Simulation summary

Within HSE06, Au1 La1 Te4 Zn2 [P2/m] (remark: doubtful: it includes the strain energy of another functional's geometry) is found to have a ΔHf of -0.61 eV atom⁻¹.

Within r2SCAN, SrCuSeF [P4/nmm] is found to have a ΔHf of -2.27 eV atom⁻¹.

Ni3 Pd1 [C2/m] (ferromagnetic order) was studied in RPA@PBEsol (remark: doubtful: it includes the strain energy of another functional's geometry), where its ΔHf equals 0.01 eV atom⁻¹.

LuTaO4 [I41/a] was studied in HSE06, where its ΔHf equals -3.37 eV atom⁻¹.

Within MACE-MPA-0 (machine-learned potential), Cu3 Mo1 [Pmmm] (remark: doubtful: it relaxed to a cell whose proportions differ from the given one's by over 8%) is found to have a ΔHf of 0.23 eV atom⁻¹.

Ag1 Hf1 Zr1 [P4/mmm] was studied in r2SCAN, where its ΔHf equals -0.11 eV atom⁻¹.

Within PBEsol, Cu1 La1 Se3 [R-3c] is found to have a ΔHf of -1.02 eV atom⁻¹.

Al1 B2 Lu1 O6 [R-3] was studied in r2SCAN, where its ΔHf equals -3.19 eV atom⁻¹.

Within HSE06, Co9 Fe1 Pt2 [P3m1] (remark: doubtful: the cell isn't fully relaxed) is found to have a ΔHf of -0.19 eV atom⁻¹.

Within BEEF-vdW, AuCu2Ag [I-4m2] is found to have a ΔHf of 0.02 eV atom⁻¹.

Within PET-OMat-S (machine-learned potential), As3 Ga4 In1 N2 [R3m] is found to have a ΔHf of 0.00 eV atom⁻¹.

ordered ZrW0.5Mo0.5 [P4mm] was studied in SCAN (remark: doubtful: it includes the strain energy of another functional's geometry), where its ΔHf equals 0.04 eV atom⁻¹.

Within HSE06, NiCu5Sn2 [Pmm2] (remark: doubtful: it includes the strain energy of another functional's geometry) is found to have a ΔHf of -0.07 eV atom⁻¹.

Br4 K2 Mn1 [I4/mmm] was studied in r2SCAN (remark: not the ground state), where its ΔHf equals -1.76 eV atom⁻¹.

Al1 Mn2 [P-62m] was studied in SCAN+rVV10 (remark: doubtful: it includes the strain energy of another functional's geometry), where its ΔHf equals 0.05 eV atom⁻¹.

Within BEEF-vdW, Ni2 O5 Pb3 [Cmmm] (remark: doubtful: it includes the strain energy of another functional's geometry) is found to have a ΔHf of -0.85 eV atom⁻¹.